rev-vdW-DF2//r2SCAN+rVV10 gives the reaction Hf(NMe2)4 → C8H23HfN4* + H* (by C-H scission; Hf(NMe2)4 = tetrakis(dimethylamido)hafnium) at a full inhibitor layer of diethyl disulfide (bound by Et2S2 → 2 C2H5S*; 2.5 per nm²), less one molecule per cell, on bare Ru(0001) (1.57 nm² cell) (remark: not checked against measurements; no path to this product was searched) an energy of the adsorbed products relative to the separated reactants of -1.24 eV. RPBE//r2SCAN+rVV10 gives H2 adsorbed on a full inhibitor layer of 1,3-dimethylimidazol-2-ylidene (bound by IMe → C5H7N2* + ½ H2; 3.4 per nm²) on clean TiN (100) facet (slab cell with a surface area of 1.78 nm²) (remark: r2SCAN+rVV10 missed its lab check on layers' densities and losses) a non-dissociative adsorption energy (negative if bound) of 0.03 eV.